BaSrMgH$_{6}$ in P3m1 was studied in r2SCAN, where its elastic constant C33 equals 81.13 GPa, its elastic constant C44 equals 34.66 GPa, its Poisson's ratio (Hill average) equals 0.182, its longitudinal speed of sound in a polycrystal equals 4.984 km/s, its transverse speed of sound in a polycrystal equals 3.109 km/s and its elastic Debye temperature equals 432.4 K.

Ni2AuZn in I4/mmm was studied in LDA, where its mean Fermi velocity equals 2.921 10⁵ m/s.

Within SevenNet-0 (machine-learned potential), YInCO in R-3m is found to have a shear modulus (Hill average) of 45.37 GPa, a Young's modulus (Hill average) of 120.6 GPa, an elastic constant C11 of 223.5 GPa, an elastic constant C12 of 81.23 GPa, an elastic constant C13 of 73.19 GPa and an elastic constant C33 of 170.6 GPa.

Within HSEsol, CoRuCu$_{10}$ in Cm (ordered, space group Cm) is found to have a calculated band gap of 0.00 eV.

ScTiPt in P$\bar{6}$2m was studied in HSE06 (remark: doubtful: it includes the strain energy of another functional's geometry), where its formation energy equals -1.00 eV per atom.

HfNAt in Pmmn was studied in rev-vdW-DF2 (remark: without LO-TO splitting), where its highest zone-center phonon frequency equals 650 cm⁻¹.

HfB12 in Fm-3m was studied in r2SCAN, where its bulk modulus equals 243 GPa.

Within rev-vdW-DF2, ZrTe$_{2}$ in R$\bar{3}$m is found to have a volume of 31.1 Å³ per atom.

Within r2SCAN, NaAu$_{3}$HfTe$_{4}$ in P$\bar{4}$3m ((001) in-plane biaxial strain of +3.6%) is found to have a hole mass (harmonic mean over directions) of 0.352 m_e, an energy relative to the unstrained cell of 11.47 meV/atom and a mean in-plane stress, positive in tension of 1.616 GPa.

Within r2SCAN, Ta$_{3}$Nb$_{2}$Rh in P4/mmm ((001) in-plane biaxial strain of +1.5%) is found to have a density of states within about 0.2 eV of the Fermi level of 0.790 states/eV per atom, an energy relative to the unstrained cell of 7.227 meV/atom and a mean in-plane stress, positive in tension of 4.617 GPa.

Within HSE06, C40 TiSi$_{2}$ in P6$_{2}$22 (under uniaxial strain of +0.5% in the [1$\bar{1}$00] direction) is found to have a density of states within about 0.2 eV of the Fermi level of 0.307 states/eV per atom, an energy relative to the unstrained cell of 0.343 meV/atom and a uniaxial stress, positive in tension of 1.615 GPa.

NbCu$_{2}$CoAl$_{2}$ in Pmma (using the NbRu$_{2}$CoAl$_{2}$ cell parameters) was studied in HSE06, where its density of states within about 0.4 eV of the Fermi level equals 0.375 states/eV per atom, its spin polarisation near the Fermi level equals -3.38 % and its largest spin moment on one atom equals 1.373 μB.

When unstrained Cu3AsS4 (phase not stated) is measured, the density is 4.37 g/cm³ (298 K, pycnometric). Within r2SCAN, Cu$_{3}$AsS$_{4}$ in P$\bar{4}$3m (under uniaxial strain of +1% in the [001] direction) is found to have a density of 4.487 g/cm³, a mean distance to the nearest neighbour of 2.275 Å, a shortest distance from S to its first shell of neighbours of 2.270 Å, a longest distance from S to its first shell of neighbours of 2.299 Å and a mean transverse strain of -0.379 %.

CsInHgSe$_{2}$ in Cmme was studied in r2SCAN, where its density equals 5.559 g/cm³, its mean distance to the nearest neighbour equals 2.969 Å, its lattice constant a equals 6.058 Å, its lattice constant b equals 15.45 Å, its lattice constant c equals 7.738 Å and its mean distance from the Hg site to its 4 nearest neighbours equals 2.735 Å.

Cu6PNbS8 in P-4m2 was studied in r2SCAN, where its hole mass (harmonic mean over directions) equals 0.970 m_e.

In$_{3}$ScO$_{6}$ in R$\bar{3}$ was studied in LDA, where its calculated band gap equals 1.85 eV.

Na$_{2}$SiMoN$_{4}$ in I$\bar{4}$ was studied in vdW-DF-C09, where its hole mass (harmonic mean over directions) equals 1.552 m_e.

Within LDA, KInO$_{2}$ in R$\bar{3}$m is found to have a volume of 16.5 Å³ per atom.

WSi$_{2}$ in Pnma (ε$_{biax}$ = +1.6% in the (001) plane, all other strains zero) was studied in LDA, where its density of states within about 0.4 eV of the Fermi level equals 0.106 states/eV per atom, its energy relative to the unstrained cell equals 10.98 meV/atom and its mean in-plane stress, positive in tension equals 7.670 GPa.

Within PBEsol, Fe$_{5}$SnAl$_{4}$ in P4/mmm (using the Fe$_{5}$GaAl$_{4}$ cell parameters) is found to have a density of states within about 0.2 eV of the Fermi level of 0.964 states/eV per atom, a spin polarisation near the Fermi level of -58.15 %, a largest spin moment on one atom of 0.731 μB and an orbital moment of the most magnetic element of 0.030 μB.

Within r2SCAN, TiRhPtCu in Pmmm (at 4.5 GPa) is found to have a density of states within about 0.2 eV of the Fermi level of 0.194 states/eV per atom and a mean Fermi velocity of 4.321 10⁵ m/s.

Within HSE06, BaInVF$_{6}$ in P312 is found to have a formation energy of -3.18 eV per atom.

Within r2SCAN, TiCo$_{4}$Cu in F$\bar{4}$3m (remark: doubtful) is found to have a net magnetic moment of 0.93 μB per atom.

Within r2SCAN, Li$_{2}$BaSiO$_{4}$ in I$\bar{4}$2m (ε$_{biax}$ = +2% in the (100) plane, all other strains zero) is found to have a mean distance to the nearest neighbour of 1.889 Å, a shortest distance from Li to its first shell of neighbours of 2.099 Å and a longest distance from Li to its first shell of neighbours of 2.165 Å.